First-principles data

[PBEsol] Ru diffusing along the Σ7 (321) grain boundary with symmetric tilt about [-111] in face-centred cubic Rh (remark: the same calculation in r2SCAN missed its lab check; may depend on the cell's width): energy barrier for Ru interstitial or interstitialcy migration along [1-45] = 1.62 eV